| compound | system | theory | remark | ¹¹⁵In quadrupolar coupling constant C_Q [MHz] | η (EFG) |
|---|---|---|---|---|---|
| amorphous phase of In-Ga-Zn-O with 3:2:1 cation stoichiometry | In atom (bonded to 5 O; 2.64 Å from the defect) at interstitial H (charge -1; as a hydroxyl; nearest metals In at 2.6 Å, Ga at 2.6 Å, In at 2.6 Å, In at 2.6 Å and Ga at 2.9 Å) | DFT-r2SCAN | such values missed their lab check, which had only other elements; a learned potential made the glass; it may ionize in a larger cell; metals trap two of the electrons, and in HSE06 such forms are almost never as stable as charge +1 | 174 | 0.32 |
| amorphous In-Ga oxide (In:Ga = 2:1) | In atom (bonded to 6 O; 2.54 Å from the defect) at interstitial H (charge +1; as a hydroxyl; nearest metals In at 2.5 Å, In at 2.5 Å, In at 2.6 Å, In at 2.9 Å and Ga at 3.0 Å) | DFT-r2SCAN | such values missed their lab check, which had only other elements; a learned potential made the glass | -159 | 0.62 |